Calculated properties

When Hf2VTiO8 (Pmm2) is calculated with SevenNet-l3i5 (machine-learned potential), the volume is 11 Å³/atom.
We ran PBE+D3(BJ) on Bi2Sb2SeTe5 (Cm) and found that its volume is 32 Å³/atom.